Crystal & Space group & Theory & Remark & r2SCAN electron mean free path at room temperature [nm] \\
\hline
SrZn5 & P6/mmm & phonons alone in r²SCAN, at 300 K & - & 8.9 \\
Na2PdH2 & I4/mmm & phonons alone in r²SCAN, at 300 K & - & 28.6 \\
Y2HgH2 & I4/mmm & phonons alone in r²SCAN, at 300 K & - & 6.6 \\
Rb2K5BH4 & I-4m2 & phonons alone in r²SCAN, at 300 K & - & 24.9 \\
perovskite CaPdH3 & Pm-3m & phonons alone in r²SCAN, at 300 K & - & 41.1 \\
Zr2Ga3 & Fdd2 & phonons alone in r²SCAN, at 300 K & - & 5.5 \\
LiPdF2 & R-3m & phonons alone in r²SCAN, at 300 K & - & 26.7 \\
YCd2Sn & P4/mmm & phonons alone in r²SCAN, at 300 K & - & 14.3 \\
Hf4Sn3B4 & R3m & phonons alone in r²SCAN, at 300 K & - & 19.8 \\
Zr6TcAs2 & P-62m & phonons alone in r²SCAN, at 300 K & - & 1.7 \\
Li4Pt4BeB & P4/m & phonons alone in r²SCAN, at 300 K & relaxed again into space group P4/m & 35.8 \\
NaCd3 & Pm-3m & phonons alone in r²SCAN, at 300 K & - & 9.5 \\
Y2PI2 & P-3m1 & phonons alone in r²SCAN, at 300 K & - & 9.2 \\
LiCu2 & I4/mmm & phonons alone in r²SCAN, at 300 K & - & 22.2 \\
LiCa2Ag2 & Immm & phonons alone in r²SCAN, at 300 K & - & 12.8 \\
Y2B2Cl & P6_3/mmc & phonons alone in r²SCAN, at 300 K & - & 11.1 \\